First-principles data

## Ni3Al (Pm-3m), H trapped at a vacancy of Al, H next to 5 Ni, one Ni atom moved from its own site to a site of Al
DFT-r2SCAN results
remark: run without spin, though r2SCAN would give the crystal moments
nearest H–Ni separation: 1.75 angstrom
H–vacancy distance (vacancy on the nearest ideal Ni site): 1.70 angstrom

## interstitial H at the Σ3 (112)[1-10] symmetric tilt grain boundary in CsCl-type NiAl, 1.24 solute atoms per nm²
DFT-r2SCAN results
nearest-neighbour H–Ni spacing (minimum): 1.57 angstrom
expansion normal to the boundary relative to the clean boundary: 0.01 angstrom

## Ni (Fm-3m), interstitial H, ferromagnetic, most stable site, H next to 6 Ni
RPBE results
nearest H–Ni separation: 1.81 angstrom
H offset from the nearest ideal Ni position: 1.78 angstrom

## (110) twin grain boundary in MnP-type NiSi decorated with interstitial H atoms, GB solute coverage = 2.94 atoms nm⁻²
DFT-r2SCAN results
nearest-neighbour H–Ni spacing (minimum): 1.66 angstrom
nearest-neighbour H–Si spacing (minimum): 1.89 angstrom
q<sub>Bader</sub>(H solute): -0.29 e
expansion normal to the boundary relative to the clean boundary: 0.07 angstrom

## Ni<sub>2</sub>Al<sub>3</sub> (#164), hydrogen interstitial, H at its preferred site, with 1 Ni and 1 Al in its coordination shell
DFT-r2SCAN results
nearest H–Ni separation: 1.51 angstrom
nearest H–Al separation: 1.91 angstrom
H offset from the nearest ideal Ni position: 1.53 angstrom

## dinickel silicide (Ni<sub>2</sub>Si) (#62), hydrogen interstitial, H at its preferred site, with 5 Ni and 1 Si in its coordination shell
DFT-r2SCAN results
nearest H–Ni separation: 1.63 angstrom
nearest H–Si separation: 1.89 angstrom
H offset from the nearest ideal Ni position: 1.57 angstrom